First-principles data

## gas-phase dissociation n-C3F7I⁺ → CF2ICF2⁺ + CF3, parent molecule: heptafluoro-1-iodopropane
ωB97M-V//ωB97X-D3(BJ) results
remark: not checked against measurements
ΔE$_{diss}$(0 K): 2.34 eV

## the gas-phase dissociation SiOCl(OH)⁻ → SiOCl + OH⁻
ωB97M-V//ωB97X-D3(BJ) results
remark: not checked against measurements
ΔE$_{diss}$(0 K): 4.69 eV

## GeH(OH)$_2$⁺ → H⁺ + Ge(OH)$_2$ in the gas phase
ωB97M-V//ωB97X-D3(BJ) results
remark: not checked against measurements
ΔE$_{diss}$(0 K): 7.01 eV

## the gas-phase dissociation GeH2Br⁺ → GeH2 + Br⁺
ωB97M-V//ωB97X-D3(BJ) results
remark: not checked against measurements
ΔE$_{diss}$(0 K): 6.20 eV

## SiH$_2$(NH$_2$)$_2$⁺ → H⁺ + SiH(NH$_2$)$_2$ in the gas phase
ωB97M-V//ωB97X-D3(BJ) results
remark: not checked against measurements
ΔE$_{diss}$(0 K): 8.41 eV

## the gas-phase dissociation GaMe3(NHMe2)⁺ → GaMe3⁺ + HNMe2
ωB97M-V//ωB97X-D3(BJ) results
remark: not checked against measurements
ΔE$_{diss}$(0 K): 1.74 eV

## dissociation of gas-phase PbF$_2$⁺ into PbF⁺ and F
ωB97M-V//ωB97X-D3(BJ) results
remark: not checked against measurements
ΔE$_{diss}$(0 K): 0.51 eV

## the gas-phase dissociation i-C3F7OCH3⁺ → CF3CF(O)CF3⁺ (rearranged) + CH3, parent molecule: heptafluoroisopropyl methyl ether
ωB97M-V//ωB97X-D3(BJ) results
remark: not checked against measurements
ΔE$_{diss}$(0 K): 0.77 eV

## gas-phase dissociation Ru(NMe2)⁺ → Ru⁺ + NMe2
ωB97M-V//ωB97X-D3(BJ) results
remark: not checked against measurements; a ground state's spin is unsure; an atom's spin-orbit lowering may be too small
ΔE$_{diss}$(0 K): 2.46 eV

## breakup of the free negative ion GeFI$_2$⁻ into GeI$_2$⁻ and F fragments
ωB97M-V//ωB97X-D3(BJ) results
remark: not checked against measurements
ΔE$_{diss}$(0 K): 5.35 eV

## the gas-phase dissociation MoI3⁻ → MoI2 + I⁻
ωB97M-V//ωB97X-D3(BJ) results
remark: not checked against measurements
ΔE$_{diss}$(0 K): 2.62 eV

## the gas-phase dissociation TiCl3(StBu)⁻ → TiCl3 + StBu⁻
ωB97M-V//ωB97X-D3(BJ) results
remark: not checked against measurements; far from the other functionals
ΔE$_{diss}$(0 K): 3.34 eV

## the gas-phase dissociation BH2(NMe2)⁺ → BH2 + NMe2⁺
ωB97M-V//ωB97X-D3(BJ) results
remark: not checked against measurements; a ground state's spin is unsure; the ion is taken intact, though it has a lower isomer
ΔE$_{diss}$(0 K): 5.35 eV

## the gas-phase dissociation AlMe(OSiH3)⁻ → AlMe + SiH3O⁻
ωB97M-V//ωB97X-D3(BJ) results
remark: not checked against measurements
ΔE$_{diss}$(0 K): 2.25 eV

## gas-phase dissociation SnH2(vinyl)⁺ → SnH2⁺ (as loosely held pieces) + C2H3
ωB97M-V//ωB97X-D3(BJ) results
remark: not checked against measurements
ΔE$_{diss}$(0 K): 2.82 eV

## gas-phase dissociation GeMe3(SiCl3)⁻ → GeMe3 + SiCl3⁻
ωB97M-V//ωB97X-D3(BJ) results
remark: not checked against measurements
ΔE$_{diss}$(0 K): 0.81 eV

## ReO$_2$Br⁺ → O⁺ + ReOBr in the gas phase
ωB97M-V//ωB97X-D3(BJ) results
remark: not checked against measurements
ΔE$_{diss}$(0 K): 10.65 eV

## gas-phase dissociation MoO2Me⁻ → MoO2 + CH3⁻
ωB97M-V//ωB97X-D3(BJ) results
remark: not checked against measurements; a ground state's spin is unsure
ΔE$_{diss}$(0 K): 4.93 eV

## gas-phase dissociation TeMe(vinyl)⁺ → TeMe⁺ + C2H3
ωB97M-V//ωB97X-D3(BJ) results
remark: not checked against measurements
ΔE$_{diss}$(0 K): 3.27 eV

## IrOF$_3$⁺ → O⁺ + IrF$_3$ in the gas phase
ωB97M-V//ωB97X-D3(BJ) results
remark: not checked against measurements
ΔE$_{diss}$(0 K): 6.02 eV

## the gas-phase dissociation CrOCl⁻ → CrO + Cl⁻
ωB97M-V//ωB97X-D3(BJ) results
remark: not checked against measurements
ΔE$_{diss}$(0 K): 2.71 eV

## gas-phase HCHO elimination from OCH$_2$CF$_3$⁻ yielding CF$_3$⁻, parent molecule: 2,2,2-trifluoroethoxyl radical
ωB97M-V//ωB97X-D3(BJ) results
remark: not checked against measurements
ΔE$_{diss}$(0 K): 1.52 eV

## the gas-phase dissociation TiF4(NMe3)⁺ (in loosely held pieces) → TiF3(NMe3)⁺ + F
ωB97M-V//ωB97X-D3(BJ) results
remark: not checked against measurements
ΔE$_{diss}$(0 K): 3.53 eV

## gas-phase dissociation TiCl2(NMe2)⁺ → TiCl2 + NMe2⁺
ωB97M-V//ωB97X-D3(BJ) results
remark: not checked against measurements; unsure, as CCSD(T) disagrees; a ground state's spin is unsure; the ion is taken intact, though it has a lower isomer
ΔE$_{diss}$(0 K): 4.39 eV